The reaction HfCp(OMe)3 → C8H13HfO3* + H* (by C-H scission; HfCp(OMe)3 = (cyclopentadienyl)trimethoxohafnium) on pristine Ru(0001) (1.01 nm² supercell, gas pressure 10 Pa) was studied in transition-state theory on optB88-vdW//r2SCAN+rVV10 (remark: r2SCAN+rVV10 missed its lab check on sticking probabilities; assumes that the H is carried off; crowded by its periodic images), where its log10 of the net rate per site in s⁻¹, ignoring competing reactions (150 °C) equals 4.1, its log10 of the net rate per site in s⁻¹, ignoring competing reactions (250 °C) equals 4.1, its log10 of the net rate per site in s⁻¹, ignoring competing reactions (350 °C) equals 4.1 and its log10 of the net rate per site in s⁻¹, ignoring competing reactions (450 °C) equals 4.0. Within transition-state theory on rev-vdW-DF2//r2SCAN+rVV10, the reaction N-H* + SiH3(NSi2H6) → N-SiH3* + disilazane on a-Si3N4 with an areal density of 4.3 per nm² for NH2 and 4.3 per nm² for NH (1.16 nm² supercell, gas pressure 10 Pa) (remark: this method missed its lab check on sticking probabilities; its edge-sharing tetrahedra may be unusually reactive; one patch of a glass that a learned potential made; the slab has a lower form; with estimated vibrations) is found to have a log10 of the net rate per site in s⁻¹, ignoring competing reactions (150 °C) of -5.7, a log10 of the net rate per site in s⁻¹, ignoring competing reactions (250 °C) of -4.9, a log10 of the net rate per site in s⁻¹, ignoring competing reactions (350 °C) of -4.3 and a log10 of the net rate per site in s⁻¹, ignoring competing reactions (450 °C) of -3.8. Within transition-state theory on rev-vdW-DF2//r2SCAN+rVV10, the reaction [C5H7O2]* + Mo(C6H6)2 → [C5H7O2]Mo(C6H6)* + C6H6 at a full inhibitor layer of acetylacetone (enol) (bound by Hacac → C5H7O2* + ½ H2; 3.4 per nm²), less one molecule per cell, on clean TiN(100) surface (1.78 nm² supercell, gas pressure 10 Pa) (remark: not checked against measurements; a structure isn't fully relaxed; from a constrained structure, not a true saddle; its electronic state is in doubt; the top may be a constrained point on the way into the layer; with estimated vibrations) is found to have a log10 of the net rate per site in s⁻¹, ignoring competing reactions (150 °C) of -15.9, a log10 of the net rate per site in s⁻¹, ignoring competing reactions (250 °C) of -12.9 and a log10 of the net rate per site in s⁻¹, ignoring competing reactions (350 °C) of -10.8. The reaction [C2H3O2]* + HfCp2Me2 → Me* + [C2H3O2]Hf(C5H5)2Me (HfCp2Me2 = bis(cyclopentadienyl)dimethylhafnium) at a full inhibitor layer of acetic acid (bound by AcOH + OH* → C2H3O2* + H2O; 3.4 per nm²) on amorphous SiO2 with 4.1 OH per nm² (1.45 nm² cell, gas at 10 Pa) was studied in transition-state theory on optB88-vdW//r2SCAN+rVV10 (remark: not checked against measurements; a higher saddle may lie on the way; an unconfirmed saddle; one patch of a glass that a learned potential made; the separated products may be too high; the slab has a lower form; with estimated vibrations), where its log10 of the net rate per site in s⁻¹, ignoring competing reactions (150 °C) equals -4.4, its log10 of the net rate per site in s⁻¹, ignoring competing reactions (250 °C) equals -4.0 and its log10 of the net rate per site in s⁻¹, ignoring competing reactions (350 °C) equals -3.6. Within transition-state theory on rev-vdW-DF2//r2SCAN+rVV10, the reaction O-[C3H9Si]* + MoO2Cl2 → O-MoOCl2(O[C3H9Si])* at a full inhibitor layer of (dimethylamino)trimethylsilane (bound by SiMe3(NMe2) + H* → SiC3H9* + C2H7N; 3.4 per nm²) on Si(100)-(2×1), with one OH and one H on each dimer, and every OH on the same side of the row (1.18 nm² cell, gas at 10 Pa) (remark: not checked against measurements; the product can fall back, so it assumes a further step that takes 1 s; with estimated vibrations) is found to have a log10 of the net rate per site in s⁻¹, ignoring competing reactions (250 °C) of -21.7, a log10 of the net rate per site in s⁻¹, ignoring competing reactions (400 °C) of -18.6 and a log10 of the net rate per site in s⁻¹, ignoring competing reactions (550 °C) of -17.7. The reaction HfCp(NMe2)3 → C11H22HfN3* + H* (by C-H scission; HfCp(NMe2)3 = (cyclopentadienyl)tris(dimethylamido)hafnium) at a full inhibitor layer of methanethiol (bound by MeSH → CH3S* + ½ H2; 8.1 per nm²) on bare W(110) (1.48 nm² cell, gas at 10 Pa) was studied in transition-state theory on rev-vdW-DF2//r2SCAN+rVV10 (remark: not checked against measurements; a product has no bond to the surface, and might desorb; with estimated vibrations), where its log10 of the net rate per site in s⁻¹, ignoring competing reactions (150 °C) equals -41.1, its log10 of the net rate per site in s⁻¹, ignoring competing reactions (250 °C) equals -34.6 and its log10 of the net rate per site in s⁻¹, ignoring competing reactions (350 °C) equals -30.2. The reaction Ru(tmm)(CO)3 → Ru(tmm)(CO)2* + CO (Ru(tmm)(CO)3 = tricarbonyl(trimethylenemethane)ruthenium) at a full inhibitor layer of trimethoxy(propyl)silane (bound by Si(nPr)(OMe)3 + H* → SiC5H13O2* + CH4O; 1.6 per nm²) on a-Ta2O5 (4.7 OH/nm²) (1.27 nm² supercell, gas pressure 10 Pa) was studied in transition-state theory on r2SCAN+rVV10 (remark: not checked against measurements; an unconfirmed saddle; one patch of a glass that a learned potential made; the slab has a lower form; with estimated vibrations), where its log10 of the net rate per site in s⁻¹, ignoring competing reactions (150 °C) equals -13.6, its log10 of the net rate per site in s⁻¹, ignoring competing reactions (250 °C) equals -11.1 and its log10 of the net rate per site in s⁻¹, ignoring competing reactions (350 °C) equals -9.5. The reaction O-H* + HfCp(NMe2)3 → O-Hf(C5H5)(NMe2)2* + HNMe2 (HfCp(NMe2)3 = (cyclopentadienyl)tris(dimethylamido)hafnium) at a full inhibitor layer of trichloro(propyl)silane (bound by Si(nPr)Cl3 + H* → SiC3H7Cl2* + HCl; 2.5 per nm²), less one molecule per cell, on a-HfO2 (6.7 OH/nm²) (1.19 nm² supercell, gas pressure 10 Pa) was studied in transition-state theory on optB88-vdW//r2SCAN+rVV10 (remark: not checked against measurements; a surface atom is drawn up, over an unknown barrier; from a constrained structure, not a true saddle; one patch of a glass that a learned potential made; the top may be a constrained point on the way into the layer; with estimated vibrations), where its log10 of the net rate per site in s⁻¹, ignoring competing reactions (150 °C) equals -8.1, its log10 of the net rate per site in s⁻¹, ignoring competing reactions (250 °C) equals -7.4 and its log10 of the net rate per site in s⁻¹, ignoring competing reactions (350 °C) equals -7.4. The reaction Hf(NMe2)4 → C8H23HfN4* + H* (by C-H scission; Hf(NMe2)4 = tetrakis(dimethylamido)hafnium) at a full inhibitor layer of butanal (bound by butanal → C4H7O* + ½ H2; 5.9 per nm²) on bare Mo(110) (1.54 nm² cell, gas at 10 Pa) was studied in transition-state theory on optB88-vdW//r2SCAN+rVV10 (remark: not checked against measurements; a higher saddle may lie on the way; a product has no bond to the surface, and might desorb; with estimated vibrations), where its log10 of the net rate per site in s⁻¹, ignoring competing reactions (150 °C) equals -33.4, its log10 of the net rate per site in s⁻¹, ignoring competing reactions (250 °C) equals -28.2 and its log10 of the net rate per site in s⁻¹, ignoring competing reactions (350 °C) equals -24.6. Within transition-state theory on HSE06-D3(BJ)//r2SCAN+rVV10, the reaction MoCl5 → MoCl4* + Cl* at a full inhibitor layer of ethanethiol (bound by EtSH + OH* → C2H5S* + H2O; 4.5 per nm²) on a-Al2O3 (7.2 OH/nm²) (1.11 nm² supercell, gas pressure 10 Pa) (remark: not checked against measurements; a surface atom is drawn up, over an unknown barrier; from a constrained structure, not a true saddle; one patch of a glass that a learned potential made; the product can fall back, so it assumes a further step that takes 1 s; the slab has a lower form; with estimated vibrations) is found to have a log10 of the net rate per site in s⁻¹, ignoring competing reactions (250 °C) of -11.4, a log10 of the net rate per site in s⁻¹, ignoring competing reactions (400 °C) of -10.3 and a log10 of the net rate per site in s⁻¹, ignoring competing reactions (550 °C) of -10.9.